Computed values

| Formula | Case | Functional | Remark | Result |
|---|---|---|---|---|
| H-decorated O vacancy near the interface of amorphous HfO2 on amorphous SiO2 | distance from interface 1 into the amorphous HfO2: 1.2 Å | r2SCAN meta-GGA | one site in one model; a nearby site is lower; a lower state of another sort isn't counted; a lower structure may be missing; the passivant doesn't stay bonded at the defect; includes a wider rearrangement of the stack; not checked against measurements | passivation reaction energy referenced to H2 molecules, with the Fermi level at mid-gap of amorphous HfO2 (negative = exothermic) -0.58 eV |
| wurtzite GaN with Mg on 16.7% of the cation sites and Zr on 16.7% of the cation sites | (0001) film at 0% biaxial strain, one quasi-random Ga32Mg8Zr8N48 cell | r2SCAN meta-GGA | the same calculation in r2SCAN+rVV10 missed its lab check | ε∞ (E ⊥ c) 5.72; high-frequency dielectric constant parallel to the c axis 5.89 |
| isolated neutral C–Re atom pair | lowest-energy state found, with respect to the isolated atoms | scalar-relativistic LDA | not checked against measurements; lacks spin-orbit coupling, which matters here | interaction potential at an internuclear distance of 1.4 Å -4.535 eV; interaction potential at an internuclear distance of 1.5 Å -6.592 eV |
| hydroxylated m-ZrO2(-111) with 4.5 bridging OH/nm² | MoO2Cl2 adsorbed, surface cell area 1.33 nm² | r2SCAN+rVV10 | includes a rearrangement of the surface | d_min(Mo_molecule–O_surface) 2.00 Å; d_min(O_molecule–Zr_surface) 2.25 Å; d_min(Cl_molecule–Zr_surface) 2.89 Å; maximum adsorption-induced Mo–Cl bond stretching in the molecule 14 %; Q_Bader(adsorbate) -0.31 e |
| gaseous Si(O)Me | name: methyloxosilicon | ωB97M-V without VV10//ωB97X-D3(BJ) | not checked against measurements | mean electronic polarisability at zero frequency 6.92 Å^3 |
| amorphous phase of InGaZnO4 (270 K/ps quench) | In atom (neighbours O at 2.04, 2.08, 2.09, 2.12 and 2.21 Å; nearest metal Zn at 2.92 Å; 3.35 Å from the defect) at interstitial H (charge 0; as H on metal; nearest metals Zn at 1.7 Å, Ga at 2.4 Å, Zn at 2.5 Å, Ga at 2.8 Å and In at 3.0 Å) | LAK on r2SCAN geometries | a learned potential made the glass; the structure isn't a minimum in HSE06; this form is never the stable one in HSE06 | s contribution to the local spin moment in the PAW sphere -0.002 electrons; on-site p spin magnetisation within the PAW radius -0.002 electrons; nd↑ − nd↓ in the atom's PAW sphere 0.001 electrons |
| Si0.5Ge0.5(100) surface with OH on the Si atom and H on the Ge atom of every dimer, on alternating sides of the dimer row | etch step (*Ge)(*GeH)(*Si)Si(OH) + HF(g) + H2O(g) → (*GeH)(*Si)SiF(OH) + *GeH + H2O(g) (HF breaking the Si-Ge back bond, with H2O as the proton's relay), Si site, nearest neighbors before the step: O 1.66 Å, Si 2.36 Å, Ge 2.39 Å, Ge 2.47 Å, bond broken: 2.39 Å, cell area: 1.22 nm² | r2SCAN+rVV10 | its k-points omit Γ, so the gap may be too wide; one random arrangement of the alloy | position of the slab's highest filled level prior to reaction, with the vacuum level set to zero -4.72 eV; lowest unoccupied level of the slab relative to the vacuum level before reaction -3.24 eV; vacuum-aligned highest occupied level of the product slab, free of gaseous products -4.84 eV |
| amorphous Al2O3 surface bearing 7.2 OH groups per nm² | reaction [C6H5N]H* + Hf(NMe2)4 → [C6H5N]Hf(NMe2)3* + HNMe2 (Hf(NMe2)4 = tetrakis(dimethylamido)hafnium) at a full inhibitor layer of aniline (bound by aniline + OH* → C6H6N* + H2O; 4.5 per nm²), 1.11 nm² supercell, gas pressure 10 Pa | transition-state theory on r2SCAN+rVV10 | not checked against measurements; from a constrained structure, not a true saddle; one patch of a glass that a learned potential made; the final products' energy is unknown; the slab has a lower form; with estimated vibrations | log10(net TOF / s⁻¹) at 150 °C, without competing reactions -57.4; log10(net TOF / s⁻¹) at 250 °C, without competing reactions -47.5; log10(net TOF / s⁻¹) at 350 °C, without competing reactions -40.7 |
| clean Cu(111) surface | reaction RuO4 → RuO3* + O* at a full inhibitor layer of (dimethylamino)dimethyl(octyl)silane (bound by SiMe2(nOct)(NMe2) → SiC12H28N* + ½ H2; 1.3 per nm²), 1.48 nm² supercell, gas pressure 10 Pa | transition-state theory on r2SCAN+rVV10 | not checked against measurements; the product can fall back, so it assumes a further step that takes 1 s; with estimated vibrations | log10(net TOF / s⁻¹) at 150 °C, without competing reactions -9.1; log10(net TOF / s⁻¹) at 250 °C, without competing reactions -7.3; log10(net TOF / s⁻¹) at 350 °C, without competing reactions -6.0 |
| Si32C16O48H32 model of organosilicate glass (SiCOH) in which one bridge in four is CH2 | reaction Si-O + H2 → Si-H + H-O of one molecule with one Si-O bond, at one 1.63 Å bond picked for a low transition state, with the attacked Si bonded to 3 O and 1 C, and the leaving O to 2 Si at an angle of 127° to the bond, before the molecule comes | r2SCAN+rVV10 | the glass is a bond-switching model | Bader effective charge of the Si being attacked 3.15 e; q_Bader(leaving O) -1.63 e |
| [Hf(SO4)(OH)2(H2O)3](aq) | octahedral, singlet, ligand bound by 1 sulfuryl O; ligand, in any protonation state: sulfate | B3LYP-D4/C-PCM with 12 explicit outer waters | - | mean bond length from Hf to the ligand's sulfuryl O 2.141 Å; average Hf–OH bond length 2.006 Å; d_avg(Hf–OH₂) 2.198 Å; hydrogen-bond number NHB (donor: solute, acceptor: outer waters) 5; count of accepted hydrogen bonds from outer-sphere water 6 |
| SiO2(101) (α-cristobalite, single SiOH: 4.9 nm⁻²) | adsorbed product of the step O-H* + SiH(NMe2)3 → O-Si(NMe2)3* + H2, adsorbate coverage of 0.61 per nm² | r2SCAN on r2SCAN+rVV10 geometries | the product may have lower forms | vacuum level (VL) shift due to the adsorbate, referenced to the adsorbate-free surface -0.57 eV |